| crystal | system | functional | remark | C_Q(¹¹⁵In) [MHz] |
|---|---|---|---|---|
| amorphous indium-gallium oxide (3:1 In:Ga) | In atom (bonded to 6 O at 2.14 to 2.23 Å), pristine, quenched model 5 | LAK on r2SCAN geometries | such values missed their lab check, which had only other elements; a learned potential made the glass; the sign means little, as η is near 1 | -47 |